First-principles data

compound, space group, theory, KInGe2O6–KInSi2O6 mixing energy (C2/c endmembers as reference) [meV per atom]
KInSiGeO6, C2, HSE06, 3.465